{"compound": "a free-standing (001) film of 6 cation layers cut from polar orthorhombic (Pca21) ZrO2", "system": "polar axis c, with 1 × (F⁻ added on the positive face and H⁺ added on the negative face) per 27 Å² cell", "method": "r2SCAN+rVV10", "remark": "not checked against measurements", "average nearest-neighbour bond length in cation plane 1 starting from the polarisation's positive face [angstrom]": 2.076, "average nearest-neighbour bond length in cation plane 2 starting from the polarisation's positive face [angstrom]": 2.158, "average nearest-neighbour bond length in cation plane 3 starting from the polarisation's positive face [angstrom]": 2.149, "average nearest-neighbour bond length in cation plane 4 starting from the polarisation's positive face [angstrom]": 2.150, "average nearest-neighbour bond length in cation plane 5 starting from the polarisation's positive face [angstrom]": 2.148, "average nearest-neighbour bond length in cation plane 6 starting from the polarisation's positive face [angstrom]": 2.110}
{"compound": "free-standing (101) slab of polar orthorhombic (Pca21) HfO2 with 8 cation layers", "system": "polar axis ∥ c, 1×2 cell (73 Å²), OH⁻ adsorption on the (+) face and H⁺ adsorption on the (−) face, 3 each per cell", "method": "r2SCAN+rVV10", "remark": "not checked against measurements", "average nearest-neighbour bond length in cation plane 1 starting from the polarisation's positive face [angstrom]": 2.098, "average nearest-neighbour bond length in cation plane 2 starting from the polarisation's positive face [angstrom]": 2.154, "average nearest-neighbour bond length in cation plane 3 starting from the polarisation's positive face [angstrom]": 2.158, "average nearest-neighbour bond length in cation plane 4 starting from the polarisation's positive face [angstrom]": 2.135, "average nearest-neighbour bond length in cation plane 5 starting from the polarisation's positive face [angstrom]": 2.131, "average nearest-neighbour bond length in cation plane 6 starting from the polarisation's positive face [angstrom]": 2.130}